DFT results

Crystal	Space group	Case	Functional	Volume per atom [A^3/atom]
trigonal Co2Pd	P-3m1, no. 164	+1.5% biaxial strain in the (0001) plane	DFT (LDA)	11.9
δ-NiIn	Pm-3m	-	SevenNet-0 (machine-learned potential)	15.6